First-principles data

NbVSe₄ (C2/m) by DFT-LDA (remark: doubtful: it includes the strain energy of another functional's geometry) → energy of mixing ΔE_mix (reference states: NbSe₂ and VSe₂, both in space group P63/mmc) 14.37 meV per atom